According to optB88-vdW//rev-vdW-DF2, acac ligand detachment from Ru(acac)3* to give Ru(acac)2* + acac* on Ru(10-15) with O preadsorbed at 5.9 × 10¹⁴ atoms/cm² (1.69 nm² cell, acac: acetylacetonate) (remark: the same calculation in rev-vdW-DF2 missed its lab check on clean surfaces' barriers; the layer rearranges into a higher form than its reference, and a lower one may exist; the search may have missed a lower arrangement of the layer) has an activation energy (Ea) relative to the adsorbed reactant state of 0.68 eV and an Ea,app (from the gas-phase reactant) of -2.77 eV.
At the r2SCAN+rVV10//rev-vdW-DF2 level, the elementary step Si2H6* → SiH3SiH2* + H* on NbSi2(10-12) (Si termination) with CH3 pre-adsorbed at 7.8 per nm² (1.53 nm² cell) (remark: the same calculation in rev-vdW-DF2 missed its lab check on clean surfaces' barriers; the surface itself rearranges; an adsorbed state may be short-lived; it may split as it lands; the layer rearranges into a higher form than its reference, and a lower one may exist; may include a further rebuilding of the surface; only an estimate, as no saddle converged) shows an activation energy (Ea) relative to the adsorbed reactant state of 0.07 eV.
According to r2SCAN+rVV10//rev-vdW-DF2, the reaction Al(N(CH3)2)(Cp)* → Al(N(CH3)2)* + (Cp)* on Al-terminated D023-ZrAl3(110) (remark: the same calculation in rev-vdW-DF2 missed its lab check) has an activation energy (Ea) relative to the adsorbed reactant state of 0.64 eV.
According to RPBE//rev-vdW-DF2, the reaction MoH2Cp2* → MoH2(Cp)* + (Cp)* on Si-terminated tetragonal MoSi2(112) precovered with 3.6 N(CH3)2 per nm² (1.65 nm² cell) (remark: a lower path may have been missed; DFT didn't follow the whole path; the reactant is unbound in this method, so this means little) has an activation energy (Ea) relative to the adsorbed reactant state of 1.77 eV.
At the r2SCAN+rVV10//rev-vdW-DF2 level, *Al(C2H5)Cl2 → *AlCl2 + *C2H5 on the Al-terminated (10-11) facet of Ni2Al3 (remark: the same calculation in rev-vdW-DF2 missed its lab check) shows an activation energy (Ea) relative to the adsorbed reactant state of 0.83 eV and an Ea,app (from the gas-phase reactant) of -1.68 eV.
At the optB88-vdW//rev-vdW-DF2 level, the reaction Al(EtCp)I2* → AlI2* + (EtCp)* on Al/Ir-terminated IrAl(110) (remark: the same calculation in rev-vdW-DF2 missed its lab check; an adsorbate's ring lies on the surface, and has nearly left its metal; further bonds break past the saddle) shows an activation energy (Ea) relative to the adsorbed reactant state of 0.66 eV.
According to rev-vdW-DF2, *SiI2N(CH3)2 → *N(CH3)2 + *SiI2 on the Si-terminated (110) facet of Mo5Si3 (remark: this method missed its lab check) has an activation energy (Ea) relative to the adsorbed reactant state of 0.51 eV.
At the r2SCAN+rVV10//rev-vdW-DF2 level, the rearrangement cyclo[CH(CH3)CH2N(CH3)2SiHO]* → SiHN(CH2CH(CH3)(O))(CH3)2* on Ni (111) (remark: the same calculation in rev-vdW-DF2 missed its lab check) shows an activation energy (Ea) relative to the adsorbed reactant state of 1.20 eV.
At the r2SCAN+rVV10//rev-vdW-DF2 level, the reaction Rh(CF3C(O)CC(CF3)O)(CO)2* → Rh(CO)2* + CF3C(O)CC(CF3)O* on Rh(111) (remark: the same calculation in rev-vdW-DF2 missed its lab check; the saddle has no imaginary mode on a rigid slab; the barrier may be far too high, as the path may not begin at the reactant's lowest pose; the slab's lower magnetic state isn't used) shows an activation energy (Ea) relative to the adsorbed reactant state of 0.38 eV.
At the r2SCAN+rVV10//rev-vdW-DF2 level, the reaction Rh(CH2CHCH2)(CO)2* → Rh(CH2CHCH2)(CO)* + CO* on Si-terminated MnP-type RhSi(011) (axes b < a < c) precovered with 3.8 N(CH3)2 per nm² (1.58 nm² cell) (remark: the same calculation in rev-vdW-DF2 missed its lab check on clean surfaces' barriers) shows an activation energy (Ea) relative to the adsorbed reactant state of 1.00 eV and an Ea,app (from the gas-phase reactant) of -1.61 eV.
At the RPBE//rev-vdW-DF2 level, CH3CH(a) → CH2CH(a) + H(a) on Ti5Si3(0001)-Si/Ti (remark: the program warned about an electronic state) shows an activation energy (Ea) relative to the adsorbed reactant state of 0.83 eV.
At the RPBE//rev-vdW-DF2 level, the surface step CoH(PF3)4(ads) → CoH(PF3)3(ads) + PF3(ads) on Co/Si-terminated CoSi(100) with a preadsorbed N(CH3)2 coverage of 2.6 nm⁻² (1.56 nm² cell) (remark: it may split as it lands; only an estimate, as no saddle converged; the reactant is unbound in this method, so this means little) shows an activation energy (Ea) relative to the adsorbed reactant state of 2.72 eV.